Density, by material and method

ICl (P21/c)
- calculated, HSEsol: 3.67 g/cm³
- calculated, HSE06+D3: 4.06 g/cm³
- calculated, rev-vdW-DF2: 4.03 g/cm³
- calculated, r²SCAN+rVV10: 4.04 g/cm³
- calculated, r²SCAN+D4: 3.86 g/cm³
- calculated, rVV10: 4.043 g/cm³
- expt.: 3.85 g/cm³ (α, 273 K)

marcasite NaO2
- calculated, DFT-PBEsol: 2.475 g/cm³
- calculated, DFT-PBE: 2.18 g/cm³
- calculated, r²SCANh: 2.32 g/cm³
- calculated, DFT-r2SCAN: 2.31 g/cm³
- calculated, r²SCAN+rVV10: 2.37 g/cm³
- calculated, DFT-HSE06: 2.22 g/cm³
- expt.: 2.25 g/cm³ (marcasite type (III), below -77 C)

δ-Ni2Al3 (P-3m1)
- calculated, DFT-r2SCAN: 4.873 g/cm³
- calculated, DFT-PBE: 4.744 g/cm³
- calculated, DFT-PBEsol: 4.882 g/cm³
- expt.: 4.9 g/cm³
- expt.: 4.787 g/cm³ (X-ray)

Al2Se3 (Cc)
- calculated, r²SCANh: 3.83 g/cm³
- calculated, HSE06+D3: 4.08 g/cm³
- calculated, HSEsol: 3.94 g/cm³
- calculated, DFT-r2SCAN: 3.81 g/cm³
- calculated, DFT-HSE06: 3.8 g/cm³
- calculated, r²SCAN+rVV10: 3.9 g/cm³
- calculated, DFT-PBEsol: 3.935 g/cm³
- calculated, DFT-PBE: 3.7 g/cm³
- expt.: 3.91 g/cm³ (monoclinic)